Computed values

optB88-vdW gives ScSbTe (Pnma) (remark: doubtful: it includes the strain energy of another functional's geometry) an E_f of -0.88 eV/atom.
r²SCAN+D3(BJ) predicts that Mg5Zn (P-6m2) (remark: doubtful: it includes the strain energy of another functional's geometry) has an E_f of 0.01 eV/atom.
HSE06 gives Sc3Ti3Zn7 (R3m) (remark: doubtful: it includes the strain energy of another functional's geometry) an E_f of -0.19 eV/atom.
HSE06 predicts that Sc6TaO12 (R-3) (remark: doubtful: it includes the strain energy of another functional's geometry) has an E_f of -3.42 eV/atom.
LDA predicts that Sn2GeTe3Se (Cm) has an E_f of -0.15 eV/atom.
PBEsol predicts that Ru2CoNi2Al3 (R3m) has an E_f of -0.44 eV/atom.
r²SCAN gives Hf2PtGa2 (C2/m) an E_f of -0.79 eV/atom.
PBEsol gives Zr2SiGeO8 (I-4m2) an E_f of -2.96 eV/atom.
Experimentally, ZrPt3 (P63/mmc) has a formation enthalpy of -552 kJ/mol (298 K). optB86b-vdW predicts that L12 ZrPt3 (remark: doubtful: it includes the strain energy of another functional's geometry) has an E_f of -1.06 eV/atom.
Measurements on MgGa2 (phase not stated) find a formation enthalpy of -27.72 kJ/mol (derived from measured fusion and liquid mixing enthalpies, fusion and mixing calorimetry). r²SCAN predicts that MgGa2 (I4/mmm) has an E_f of -0.02 eV/atom.
HSE06 gives AgIn (P21/m) (remark: doubtful: it includes the strain energy of another functional's geometry) an E_f of -0.02 eV/atom.
HSE06 predicts that Ca5ZnPb3 (P63/mcm) (remark: doubtful: it includes the strain energy of another functional's geometry) has an E_f of -0.52 eV/atom.